First-principles data

We ran r2SCAN on B1 Ga6 (space group P6$_{3}$/mcm) and found that its theoretical energy gap is 0.00 eV.
We ran r2SCAN on N3 Sc1 Zn3 (space group R$\bar{3}$m) and found that its theoretical energy gap is 0.40 eV.
When K1 Sb1 Zn1 (space group P6$_{3}$/mmc) is calculated with G0W0 with spin-orbit coupling, the theoretical energy gap is 1.30 eV.
When Sr2HfS4 (space group Pbam) is calculated with HSE06, the theoretical energy gap is 2.39 eV.
We ran r2SCAN on Ni3 Pd5 (space group P4/mmm) and found that its theoretical energy gap is 0.00 eV.
We ran r2SCAN on Fe1 Pd1 Pt1 (space group P3m1) and found that its theoretical energy gap is 0.00 eV.
We ran HSE06 on zinc-blende BP (space group F-43m) and found that its theoretical energy gap is 1.96 eV. Experiment gives it a band gap of 2.0 eV (adamantine, 300 K).
We ran r2SCAN on Al2 Co1 Fe1 (space group I4/mmm) and found that its theoretical energy gap is 0.00 eV.
We ran DD-RSH-CAM with spin-orbit coupling on magnesium selenide (space group P4$_{2}$22) and found that its theoretical energy gap is 3.55 eV. Measurements on MgSe (zinc blende, F-43m) find a band gap of 4.05 eV (300 K).
We ran r2SCAN on Mn1 Sb2 Ti3 Zr3 (space group P$\bar{6}$2m) and found that its theoretical energy gap is 0.00 eV.
We ran r2SCAN on Co1 Cr1 P1 (space group P$\bar{6}$2m) and found that its theoretical energy gap is 0.00 eV.
When Ag22 Cd14 S9 Zn8 (space group Amm2) is calculated with HSE06, the theoretical energy gap is 0.00 eV.
When Bi2 Fe2 H2 O7 (space group Cc) is calculated with r²SCANh, the theoretical energy gap is 3.13 eV.
We ran HSE06 on La1 Mo1 N3 (space group P4mm) and found that its theoretical energy gap is 0.00 eV.
When Al1 Fe1 O3 (space group P2/c) is calculated with r²SCAN+U, the theoretical energy gap is 2.47 eV.
When H6 Na3 V1 (space group P2$_{1}$/c) is calculated with r²SCAN+rVV10, the theoretical energy gap is 0.93 eV.